According to r2SCAN with HSE06 band edges, a Br-on-O substitution in zeta-Nb₂O₅ (on the 4e site with 2 Nb neighbours at a mean 1.93 Å) (remark: a further charge may be stable; this method missed its lab check) has a most positive stable charge state of 7 e and a lowest stable charge state q of 0.00 e.

According to r2SCAN with HSE06 band edges, a La-on-Al substitution in ordered In₀.₂₅Al₀.₇₅As in P4̄3m, cubic (an ordered alloy) has a most positive stable charge state of 1 e and a lowest stable charge state q of 0.00 e.

According to HSE06, a F-on-P substitution in ordered In₀.₂₅Al₀.₇₅P in P4̄3m, cubic (an ordered alloy) (remark: a further charge may be stable) has a most positive stable charge state of 2 e and a lowest stable charge state q of 0.00 e.

According to DD-RSH-CAM, a Ge-on-Bi substitution in BiSbTe₃ in P2/m, monoclinic (an ordered alloy) (remark: this method missed its lab check) has a most positive stable charge state of 0.00 e and a lowest stable charge state q of -1 e.

At the r2SCAN with HSE06 band edges level, a Cr-on-Ga substitution in ordered Ga₀.₇₅Al₀.₂₅P in P4̄3m, cubic (an ordered alloy) (remark: this method missed its lab check) shows a most positive stable charge state of 1 e and a lowest stable charge state q of -2 e.

At the HSE06 level, an interstitial Pd atom in luzonite Ga₀.₇₅Al₀.₂₅As (an ordered alloy) (remark: a lower state may be missing; a charge may not be stable; this method missed its lab check) shows a most positive stable charge state of 1 e and a lowest stable charge state q of 0.00 e.

According to r2SCAN with HSE06 band edges, interstitial Ag in MgZn7Se8 in F-43m (an ordered alloy) (remark: a lower state may be missing) has a most positive stable charge state of 1 e and a lowest stable charge state q of 0.00 e.

According to r2SCAN+rVV10 with HSE06 band edges, a Ca-on-Hf substitution in 1T-HfS₂ (remark: a further charge may be stable) has a most positive stable charge state of -1 e and a lowest stable charge state q of -2 e.

According to r2SCAN with HSE06 band edges, a Ba-on-Hf substitution in ordered Hf₀.₅Zr₀.₅O₂ in P1̄, triclinic (an ordered alloy) (remark: a further charge may be stable) has a most positive stable charge state of 0.00 e and a lowest stable charge state q of -2 e.

According to DD-RSH-CAM, an I-on-P substitution in ordered InAs₀.₂₅P₀.₇₅ in P4̄3m, cubic (an ordered alloy) (remark: a further charge may be stable) has a most positive stable charge state of 2 e and a lowest stable charge state q of 0.00 e.

According to DD-RSH-CAM, Zr on Zn's site in Zn4SeS3 in P-43m (an ordered alloy) has a most positive stable charge state of 2 e.

According to HSE06, a Hf-on-La substitution in bixbyite La₂O₃ (on the 8a site with 6 O neighbours at a mean 2.45 Å) (remark: a lower state may be missing; this method missed its lab check) has a most positive stable charge state of 1 e.

At the HSE06 level, substitutional La on the Mo site in freestanding 2H-MoTe₂ monolayer shows a maximum stable charge state of 0.00 e and a minimum stable defect charge q_min of -2 e.

At the DD-RSH-CAM level, interstitial Li in YAl3N4 in Cm (an ordered alloy) (remark: a lower state may be missing; this method missed its lab check) shows a most positive stable charge state of 1 e and a lowest stable charge state q of 0.00 e.

According to HSE06, a Se-on-O substitution in macedonite (PbTiO₃) (on the 1b site with 1 Ti neighbours at a mean 1.76 Å) (remark: a further charge may be stable) has a most positive stable charge state of 6 e and a lowest stable charge state q of 0.00 e.

According to DD-RSH-CAM, an interstitial Pd atom in tetragonal perovskite BaTiO₃ (remark: the perfect host is probably unstable at 0 K; a lower state may be missing; a further charge may be stable; this method missed its lab check) has a most positive stable charge state of 4 e and a lowest stable charge state q of 0.00 e.

At the DD-RSH-CAM level, an interstitial Au atom in GaSb-I (remark: a lower state may be missing; this method missed its lab check) shows a most positive stable charge state of 1 e.

At the DD-RSH-CAM level, an Ag-on-Al substitution in ordered Ga₀.₂₅Al₀.₇₅P in P4̄3m, cubic (an ordered alloy) shows a most positive stable charge state of 1 e and a lowest stable charge state q of -2 e.

At the DD-RSH-CAM level, interstitial Ar in monoclinic As2Se3 in P21/c (remark: the carriers may be the host's own; a lower state may be missing; the guest may have taken a host atom's site; this method missed its lab check) shows a most positive stable charge state of 2 e.

According to DD-RSH-CAM, interstitial Ti in MgAl2O4 spinel in Fd-3m (remark: a lower state may be missing; a further charge may be stable; this method missed its lab check) has a most positive stable charge state of 4 e and a lowest stable charge state q of -2 e.

According to DD-RSH-CAM, a Na-on-Mg substitution in ordered Mg₀.₇₅Cd₀.₂₅Te in P4̄3m, cubic (an ordered alloy) (remark: a lower state may be missing; a further charge may be stable; this method missed its lab check) has a most positive stable charge state of 1 e and a lowest stable charge state q of -1 e.

At the r2SCAN+rVV10 with HSE06 band edges level, an interstitial C atom in galena (PbS) in Fm3̄m, cubic (remark: a lower state may be missing; a charge may not be stable; a further charge may be stable; this method missed its lab check) shows a most positive stable charge state of 4 e.

At the r2SCAN with HSE06 band edges level, an interstitial C atom in zircon-type ZrSiO₄ (remark: a lower state may be missing) shows a most positive stable charge state of 4 e and a lowest stable charge state q of -2 e.

At the HSE06 level, Ru on Ga's site in GaAlSb2 in P-4m2 (an ordered alloy) shows a most positive stable charge state of 1 e.

At the r2SCAN with HSE06 band edges level, an interstitial Co atom in ordered AlSb₀.₁₂₅As₀.₈₇₅ in F4̄3m, cubic (an ordered alloy) (remark: a lower state may be missing; a further charge may be stable) shows a most positive stable charge state of 1 e and a lowest stable charge state q of 0.00 e.

According to DD-RSH-CAM, an interstitial Li atom in ordered GeSe₀.₂₅S₀.₇₅ in P1̄, triclinic (an ordered alloy) (remark: a lower state may be missing; this method missed its lab check) has a most positive stable charge state of 1 e and a lowest stable charge state q of 0.00 e.

According to DD-RSH-CAM, interstitial As in Zn2SnO4 in P4122 (remark: a lower state may be missing; the guest may have taken a host atom's site; this method missed its lab check) has a most positive stable charge state of 5 e.

At the r2SCAN with HSE06 band edges level, Mn on Ce's site in ceria (CeO2) in Fm-3m (remark: a further charge may be stable; this method missed its lab check) shows a most positive stable charge state of 3 e and a lowest stable charge state q of -1 e.

According to dielectric-dependent range-separated hybrid r2SCAN, free-standing BiOCl monolayer with an H adatom (remark: a further charge may be stable) has a maximum stable charge state of 0.00 e and a minimum stable defect charge q_min of -1 e.

According to r2SCAN with HSE06 band edges, an Au-on-In substitution in ordered In₀.₅Al₀.₅P in P4̄m2, tetragonal has a most positive stable charge state of 1 e and a lowest stable charge state q of -2 e.

At the HSE06 level, a K-on-Al substitution in ordered Ga₀.₁₂₅Al₀.₈₇₅N in Cm, monoclinic (an ordered alloy, on the 2a site with 4 N neighbours at a mean 1.90 Å) (remark: a further charge may be stable) shows a most positive stable charge state of 2 e.

At the HSE06 level, Ir on Al's site in YAG (Y3Al5O12) in Ia-3d (on the 16a site with 6 O neighbours at a mean 1.92 Å) (remark: a further charge may be stable; the carriers may be the host's own; a charge may not be stable) shows a most positive stable charge state of 3 e and a lowest stable charge state q of -4 e.